When HfTiO4 (C2/m) is calculated with DFT-HSE06, the computed least direct gap is 4.60 eV.
We ran DFT-r2SCAN on the (110) surface of MgTaZn6 (Fm-3m) and found that its surface energy is 1.5 J/m2.
When rock-salt vanadium monocarbide (#225) is calculated with DFT-PBEsol, the bulk modulus is 330 GPa.
When N2 Na1 Nb1 (#166) is calculated with DFT-r2SCAN, the volume is 12 Å³/atom.
When C2 Hf1 N2 Ti1 Zr2 (#65) is calculated with DFT-PBEsol, the bulk modulus is 261 GPa.
When Ti2SnO5 (Pbam) is calculated with DFT-r2SCAN, the energy of formation is -2.7 eV/atom.
We ran DFT-r2SCAN on interstitial H in Al4 Co25 (#217) and found that its binding energy of one added H atom is -0.21 eV, its volume that one added H atom takes up is 1.8 Å³, its change of the cell's net moment with one H atom added is -0.15 μB and its net moment lost on adding one H atom is 0.15 μB.
We ran DFT-r2SCAN on Mo1 N8 Ta7 (#189) and found that its bulk modulus is 329 GPa.
We ran r²SCAN+rVV10 on Ba1 Ga2 Se2 Te2 (#66) and found that its net moment is 0.0 μB/atom.
When SmCo2P2 (I4/mmm) is calculated with DFT-r2SCAN (remark: 4f moments left out; the magnetic order is undecided), the largest atomic moment is 0.88 μB, the magnetisation is 0.27 T, the size of the spin polarisation at Fermi level is 1 % and the lead of parallel spins over the best other order is 0.0 meV per magnetic atom.
We ran DFT-r2SCAN on Bi1 Gd1 O16 Zr6 (#119) (remark: the magnetic order is undecided) and found that its net moment is 0.3 μB/atom.
We ran DFT-r2SCAN on Cu1 S1 Sb1 (#62) and found that its net moment is 0.0 μB/atom.
We ran DFT-HSE06 on Hf2 Li2 Mg27 O40 Zn8 (#1) and found that its computed least direct gap is 4.55 eV and its computed band gap with spin-orbit coupling is 4.36 eV.
We ran the study of a defect (r²SCAN, against HSE06's band edges) on Fe substituting for Ga in B1 Cu1 Ga2 Mg1 N8 Si3 (#7) and found that its defect's formation energy in mid-gap, under the growth that favours it is 0.09 eV.
We ran DFT-r2SCAN on Rh15Pt9Sn4 (R-3m) and found that its energy of formation is -0.2 eV/atom.
When In3 Mg20 Nd6 (#166) is calculated with DFT-r2SCAN, the shear modulus is 30 GPa and the Young's modulus is 74 GPa.